DFT results

Ta2N (P-3m1), randomly placed Cl atoms on N sites, 3.0 per 100 lattice sites, or 9% of the N sites by PBEsol (remark: many defects may have changed form on relaxing) => density of states at the Fermi level 0.43 states/(eV atom)
zinc-blende AlP (F-43m), interstitial W by G0W0@r2SCAN + r2SCAN relaxation energies (remark: a lower state may be missing; spin-orbit coupling matters here, and is left out; less sure for a partly filled d or f shell; not converged with the cell's size; not checked against measurements) => transition level above valence band (+1/0) 1.53 eV
CsCl-type IrAl(110) with an ordered adlayer of one H atom per primitive surface cell, (1×1) slab by PBEsol with spin–orbit coupling + Boltzmann transport (remark: the same calculation in r2SCAN missed its lab check on pure metals; the layer's order was imposed; the layer has no moiré or disorder to scatter from) => diffuseness 1 - p of electron scattering (share of drift momentum lost, 0 if specular) 0.187, added resistivity times thickness per surface of a thick film (averaged over current directions) 8.12 μΩ cm nm, added resistivity times thickness per surface of a thick film (current along [001]) 0.76 μΩ cm nm, added resistivity times thickness per surface of a thick film (current along [1-10]) 15.77 μΩ cm nm
C/RhAl(110) adlayer system with atomic C on the mixed Al/Rh termination, supercell area of 1.01 nm² by rev-vdW-DF2 (remark: not checked against measurements; the surface itself rearranges; at best metastable in rev-vdW-DF2; lies above a mixture of thinner and denser layers in rev-vdW-DF2) => mean formation energy per adsorbate (8.9 per nm², against CH4(g) and H2(g)) 3.41 eV